HSE06+D3 predicts that Lu2Br2Cl [C2/m, no. 12] has a theoretical Eg of 1.33 eV.